Calculated properties

Zn_2 on Ru(0001)-(2×2)-O (0.25 ML, hcp sites), lowest-energy structure lying parallel to the surface; r2SCAN+rVV10 (remark: the slab's magnetism may be an artefact); shortest Zn-Zn internuclear distance in the cluster: 2.53 angstrom; closest contact with a surface Ru atom: 2.55 angstrom; net atomic charge summed over the cluster, Bader method: 0.62 e; ms of the cluster (Hirshfeld, net): 0.0 μ_B; metal–support adhesion energy of the whole cluster, with the free cluster held in its adsorbed shape (positive if bound): 3.34 eV
amorphous multicomponent oxide with In, Ga and Zn cations in a mole ratio of 1:4:1, Ga atom (neighbours O at 1.87, 1.87, 1.91 and 2.01 Å; H at 1.80 Å; nearest metal In at 2.95 Å; 1.8 Å from the defect) at interstitial H (charge -1; as H on metal; nearest metals Ga at 1.8 Å, In at 1.9 Å, Ga at 2.8 Å, Ga at 3.0 Å and Zn at 3.2 Å); HSE06 ΔSCF on r2SCAN geometries (remark: not checked against measurements; a learned potential made the glass; usually not the lowest form at this charge; without the cell's charged background, about 0.2 eV higher per unit of positive charge); Ga 2p core-level binding energy shift relative to the Ga average in the defect-free film: -0.17 eV
AlH(hfac) adsorbed on Al/Cu-terminated θ-CuAl2(101), hfac: hexafluoroacetylacetonate; RPBE//rev-vdW-DF2 (remark: the same calculation in rev-vdW-DF2 missed its lab check); formation energy referenced to solid Al and gas-phase H2O, CH4, HF and H2: 9.97 eV
clean monoclinic HfO2(001) surface, surface Hf atom (bonded to 5 O, and to F and Xe of the adsorbate; 1.0 Å below the adsorbate-free surface's top heavy atom) beside reacted XeF2 (split into Xe (on Hf) and 2 × F (on Hf)), adsorbed at an areal density of 0.95/nm²; r2SCAN ΔSCF on r2SCAN+rVV10 geometries (remark: its lab check passed, but had no case like this; the surface is metastable, as it has a lower form; other products may be lower; less sure for a transition metal in a compound); Hf 4f7/2 core-level shift with respect to the substrate line: 0.24 eV; Hf 4f7/2 BE shift from the substrate line (initial-state part only): 0.06 eV; screening component of the substrate-referenced hafnium 4f7/2 binding-energy shift: 0.18 eV
OH-terminated amorphous InGaZnO4 (6.9 OH nm⁻²), band of the Ga-O stretch of OH bonded to Ga and Hf (mixed with the Hf-O stretch of OH bonded to Ga and Hf; one mode per cell) at the reacting site after the step O-HfCl3* + H2O → O-HfCl2(OH)* + HCl (earlier: HfCl4 binds at O-H and loses Cl as HCl), A_cell = 1.2 nm²; PBEsol (remark: such values missed their lab check in r2SCAN+rVV10; one small patch, and a learned potential made the glass; other bonds also changed, which the equation doesn't show; the product may have lower forms; less sure, as it couples to atoms that were held); harmonic frequency ω: 454 cm⁻¹
β-Ga2O3 (C2/m, no. 12), Ca_Ga-V_Ga complex, occupying the Ga(4 O, mean 1.84 Å) and Ga(6 O, mean 2.00 Å) sites, net magnetization 2 μB in charge state +2 and 1 μB in charge state +1, metastable configuration in charge states +2 and +1; DD-r2SCAN (remark: one charge is never the lowest (negative U); the same atoms are lower as another defect; may be a broken-symmetry spin state); configuration coordinate displacement ΔQ for the +2/+1 transition: 2.53 amu^½ Å; largest atomic displacement between the +2 and +1 charge states: 0.23 angstrom
the gas-phase ligand exchange InF3 + GeH4 → InHF2 + GeH3F; PBE0-D3(BJ)//ωB97X-D3(BJ) (remark: not checked against measurements); H(TS) − H(separated reactants) at 298 K on the singlet (S = 0) surface: 7.5 kJ/mol
monoclinic ZrO2 (P21/c, no. 14), Ga_Zr-Nb_Zr complex, q = -1, S = 1/2, approximately C1 symmetry; HSE06; total gallium spin population: 0.01 electrons; total niobium spin population: 0.77 electrons; total oxygen spin population: 0.18 electrons; total zirconium spin population: 0.05 electrons
reaction Rh(C2H4)2(acac)(g) + 16 H2O(g) → Rh(s) + 9 CO2(g) + 47/2 H2(g), acac: acetylacetonate; r2SCAN+rVV10//rev-vdW-DF2 (remark: this method missed its lab check, putting depositions too far uphill); ZPE-uncorrected reaction energy (electronic energies only): 9.78 eV; free energy of reaction, ΔGr, at 200 °C and a partial pressure of 1 bar for each gas: -2.45 eV; free energy of reaction, ΔGr, at 300 °C and a partial pressure of 1 bar for each gas: -4.13 eV; free energy of reaction, ΔGr, at 400 °C and a partial pressure of 1 bar for each gas: -5.86 eV
one Cl atom replacing one O atom in amorphous In-Zn oxide (In:Zn atomic ratio 1:3), O site originally coordinated by three Zn at 1.95, 1.98 and 2.01 Å and one In at 2.22 Å; r2SCAN (remark: a learned potential made the glass; not checked against measurements; one site in one model); Fermi level, counted upwards from the conduction band minimum, at which the ion takes two electrons and parts into a neutral O vacancy and a distant ion (charge +1): 1.14 eV
InAlP2 (P-4m2) with a substitutional Ge concentration of 3.4×10²⁰/cm³ (3.12% of Al lattice sites), periodically doped ordered alloy, neutral impurities, r2SCAN cell parameters from before doping, excluding SOC; TASK on r2SCAN geometries (remark: not checked against measurements); calculated minority-spin in-gap impurity band centroid above the valence band edge: 2.30 eV; calculated lower edge of the minority-spin impurity band in the gap relative to the VBM: 2.11 eV; calculated E_top − E_VBM of the minority-spin in-gap impurity band: 2.37 eV; occupied fraction of the minority-spin impurity band in the gap: 1 %; percentage germanium character of the dopant-induced in-gap band in the minority spin channel: 30 %; contribution of the atoms neighboring Ge to the minority-spin in-gap impurity band: 43 %
reaction Ir(hfac)(CO)2(g) + 10 H2O(g) → Ir(s) + 7 CO2(g) + 15/2 H2(g) + 6 HF(g), hfac: hexafluoroacetylacetonate; rev-vdW-DF2 (remark: this method missed its lab check, putting depositions too far uphill); ZPE-uncorrected reaction energy (electronic energies only): -0.28 eV; free energy of reaction, ΔGr, at 200 °C and a partial pressure of 1 bar for each gas: -7.42 eV; free energy of reaction, ΔGr, at 300 °C and a partial pressure of 1 bar for each gas: -8.58 eV; free energy of reaction, ΔGr, at 400 °C and a partial pressure of 1 bar for each gas: -9.76 eV
amorphous In-Zn-O with In:Zn = 1:1, H atom (neighbours Zn at 1.62 Å (which has 3 O), In at 2.12 Å (5 O), Zn at 2.21 Å (4 O); nearest O at 2.63 and 2.70 Å) at an O vacancy holding two H (charge 0; as two H on metals; the missing O was bonded to 2 In and 2 Zn; nearest metals Zn at 2.0 Å, In at 2.1 Å, Zn at 2.5 Å, In at 2.7 Å and In at 3.4 Å); HSE06 on r2SCAN geometries (remark: such values missed their lab check, which had only other elements; a learned potential made the glass; the structure isn't a minimum in HSE06); electric quadrupole coupling constant C_Q of the ²H nucleus: 0.057 MHz; quadrupole asymmetry parameter η: 0.12
HfZrO4 (Pc), Sc on Hf's site next to Ta on Hf's site, polar orthorhombic phase, Hf and Zr in alternate (001) planes, charge +1, spin 1/2, about C1 symmetry, nucleus: O with 2 Hf at 2.04 to 2.22 Å and 1 Zr at 2.15 Å, 2.56 Å from the atom with the most spin; HSE06; ¹⁷O principal hyperfine coupling constant (smallest in magnitude): -0.01 MHz; intermediate-magnitude principal value of the ¹⁷O hyperfine tensor: 0.30 MHz; oxygen-17 hyperfine interaction tensor eigenvalue farthest from zero: -50.4 MHz; core-polarisation term of the isotropic ¹⁷O HFCC: 14.3 MHz
solid C4N4S4Si (SMILES S=C=N[Si](N=C=S)(N=C=S)N=C=S), molecular solid, space group: I41/a, formula units per primitive cell: 8; rev-vdW-DF2 (remark: this method missed its lab check on differences between like compounds; melting and decomposition are ignored; a very soft mode may overstate the entropy and pressure; this functional's sublimation energies depend on the pseudopotentials); log10(p_vap/Pa) at 25 °C: -0.1; log10(p_vap/Pa) at 75 °C: 2.6; log10(p_vap/Pa) at 125 °C: 4.6; temperature giving 1 Torr saturation vapor pressure over the solid: 339 K
bare Ta(110) surface, surface Ta atom (bonded to H and 10 Ta, and to C and N of the adsorbate; 0.1 Å above the adsorbate-free surface's top heavy atom) beside reacted SiMe2(NMe2)2 (split into C4H12NSi (on Ta), C2H5N (on Ta) and H (on Ta)), adsorbed at an areal density of 0.81/nm²; r2SCAN+rVV10 (remark: other products may be lower); Ta–H bond length: 2.17 angstrom; shortest Ta–Ta bond: 2.80 angstrom; longest Ta–Ta bond length: 3.43 angstrom; length of the Ta-C bond to the adsorbed species: 2.21 angstrom; length of the Ta-N bond to the adsorbed species: 2.57 angstrom
aqueous Si-N bond scission in Si(NH2)2F-NHSiH3 (a cluster representing silicon nitride) by H3PO4 in the presence of H3O⁺, associative mechanism, 3 additional explicit waters, preformed etchant complex at 1 mol/L; r2SCAN-D4/SMD//B3LYP-D4 (remark: this method missed its lab check); G(TS4) − G(separated reactants) for H transfer at 25 °C: -82.5 kJ/mol; free-energy change at 25 °C on going from the separated reactants to the sixth transition state (cleavage of the Si-N bond): -83.7 kJ/mol
amorphous LaAlO3 with one added W atom, charge q = +2, EF − E_VBM = Eg/2, mean of the per-cell minimum-energy sites; r2SCAN+rVV10 on r2SCAN geometries (remark: not checked against measurements; a learned potential made the glass); formation energy in the W-rich limit (bulk W reference): 2.56 eV; solution energy relative to a free W atom: -5.79 eV
surface reaction cyclo[CH(CH2CH3)CH2CH2CH2CH2](ads) → cyclo[C(CH2CH3)CH2CH2CH2CH2](ads) + H(ads) on RuAl(110) with mixed Al/Ru termination; RPBE//rev-vdW-DF2; energy of the activated complex relative to the reactant in the gas phase: 1.49 eV
defect complex V_O + 2 H near the heterointerface of an amorphous Al2O3 film on amorphous SiO2, 5.2 Å deep in a-Al2O3, measured from interface 1; HISS (remark: one site in one model; shallow levels aren't counted; the passivant doesn't stay bonded at the defect; includes a wider rearrangement of the stack); q(EF = E_VBM), a-Al2O3: 4 e; stable charge q with the Fermi energy at the amorphous Al2O3 conduction-band edge: 0.00 e
AlP (F-43m) at a substitutional Cd doping level of 3.8×10²⁰ cm⁻³ (Al-site dopant fraction x = 1.56%), without spin-orbit coupling, periodic arrangement of neutral dopant atoms, undoped bulk r2SCAN cell dimensions; r2SCAN (remark: not checked against measurements; its carriers are neither clearly free nor bound; the valence band edge is ill-defined); dopant-induced energy shift of the lowest-lying state split from the valence-band edge: -0.165 eV; spectral weight in the lowest-energy level arising from valence band edge splitting: 36 %; doping shift ΔEv of the second-lowest-energy component of the split VB edge: 0.140 eV; share of the valence-band-edge spectral weight in the second-lowest split level: 63 %
gas-phase protolysis Al(CH3CH(CH3)O)(CH3)(NH2) + NH3 → Al(CH3CH(CH3)O)(NH2)2 + CH4; CCSD(T)//ωB97X-D3(BJ) (remark: the same calculation in ωB97M-V missed its lab check on activation energies); H(TS) − H(separated reactants) at 298 K on the singlet (S = 0) surface: 42.3 kJ/mol
H loss from adsorbed AlH(CH3)2 to give Al(CH3)2* and H* on the Al/Ir termination of IrAl(110) after preadsorption of 7.8 Cl atoms nm⁻², lateral cell area: 1.02 nm²; harmonic transition-state theory on RPBE//rev-vdW-DF2 (remark: an adsorbed state may be short-lived; it may split as it lands; the saddle has no imaginary mode on a rigid slab; the layer rearranges into a higher form than its reference, and a lower one may exist; the saddle is mainly another motion than the bond's breaking); log10 of the forward rate constant in s⁻¹ at 200 °C: 9.7; log10 of the forward rate constant in s⁻¹ at 300 °C: 10.1; log10 of the forward rate constant in s⁻¹ at 400 °C: 10.4
amorphous In-Ga-O with In:Ga = 1:5, Ga atom (bonded to 4 O; 3.16 Å from the defect) (the lower in coupling of 2 such) at an O vacancy with two H 4.2 and 7.2 Å away (charge +2; as one H on metal and a hydroxyl; the missing O was bonded to 3 Ga; the metals nearest to the vacant site are Ga at 1.9 Å, Ga at 2.2 Å, Ga at 2.3 Å, Ga at 3.0 Å and Ga at 3.0 Å); HSE06 on r2SCAN geometries (remark: such values missed their lab check; a learned potential made the glass); ⁷¹Ga quadrupole coupling constant (C_Q): -20.8 MHz
zinc-blende InP, As_In, charge +1, spin 1/2, about Td symmetry, nucleus: In with 4 P at 2.55 to 2.61 Å, 2.61 Å from the atom with the most spin, mean of 12 alike; DD-PBE0 on HSE06 geometries; spin-up minus spin-down electron count in the atom's Voronoi cell: 0.006 electrons
shorted capacitor of tetragonal (P4mm) PbZr0.5Ti0.5O3 (001) between Ru(0001) electrodes, 11 cation planes thick, ending in PbO, ordered alloy, hcp Ru strained to fit the film, single domain, planes counted from the interface that the polarization points away from; r2SCAN+rVV10 (remark: not checked against measurements; an interface reacted); LDOS at EF (cation plane 1): 0.14 per eV per cation; LDOS at EF (cation plane 2): 0.026 per eV per cation; LDOS at EF (cation plane 3): 0.0043 per eV per cation; LDOS at EF (cation plane 4): 0.00070 per eV per cation; LDOS at EF (cation plane 5): 0.00022 per eV per cation; LDOS at EF (cation plane 6): 4.6e-05 per eV per cation
a Si dangling bond (backed by three Si) with added SH near the interface of Si2N2O on Si(001), 1.0 Å into the Si from interface 2; HSE06 (remark: one site in one model; the site was built around H, so may be tight; a lower structure may be missing; its depth differs with its charge; not checked against measurements); free-radical SH binding energy (positive for binding), total charge 0 unchanged: 1.58 eV; SH removal energy to a free SH radical with EF at the silicon valence-band maximum: 1.58 eV; Eb (>0 bound, free SH radical reference) at midgap EF of Si: 1.58 eV; binding energy (positive if bound) relative to a free SH radical, Fermi level at the CBM of Si: 1.38 eV
interface-adjacent H interstitial in the SiO2/GaN(1-100) heterostructure, on the a-SiO2 side, 4.6 Å from interface 1, bonds: 1 O at charge +1, 1 Si at charge -1; r2SCAN (remark: one site in one model; shallow levels aren't counted; its depth differs with its charge); sole stable charge state within the GaN band gap: 1 e
gas-phase dissociation Fe(allyl)2 → Fe(allyl) + allyl; CCSD(T)//ωB97X-D3(BJ) (remark: not checked against measurements; a large triples correction; a ground state's spin is unsure); BDE at 0 K: 3.46 eV
Al(Me-amd)(C2H5)2 adsorbate on Al-terminated NiAl(100), Me-amd: N,N'-dimethylacetamidinate; detailed balance with unit sticking on optB88-vdW//rev-vdW-DF2 (remark: the same calculation in rev-vdW-DF2 missed its lab check on binding energies; a bond is so stretched that an adsorbate may be little more than its pieces); log₁₀ of the desorption rate coefficient in s⁻¹ at 200 °C: -12.4; log₁₀ of the desorption rate coefficient in s⁻¹ at 300 °C: -6.2; log₁₀ of the desorption rate coefficient in s⁻¹ at 400 °C: -2.0
single C atom inserted into amorphous Ti47N33O20, averaged over the simulated samples, no tunneling contribution; RPBE + harmonic transition-state theory on rescaled r2SCAN geometries and vibrations (remark: not checked against measurements; a site's energy may be too low, if the glass itself settled; a most stable site has a host atom moved to another place, and a lower one may have been missed; an unconverged hop may be higher; the chain of hops may not join up in DFT; for H in metallic glasses such barriers are mostly above the measured ones; a learned potential made the glass; may be off by several orders of magnitude); log₁₀(D/m² s⁻¹) at 25 °C: -76.1; log₁₀(D/m² s⁻¹) at 100 °C: -62.1; log₁₀(D/m² s⁻¹) at 400 °C: -37.4
Cu (Fm-3m), adsorbed atomic B on the (111) surface, unreconstructed, with the B step (close-packed, with a triangular microfacet), on the vicinal (332) surface with terraces 11.7 Å wide, one B per 7.6 Å of step, with B in the terrace's middle, in an hcp hollow, bonded to 3 Cu of the terrace; RPBE on rescaled PBEsol geometries (remark: not checked against measurements); energy relative to the most stable terrace site: 0.05 eV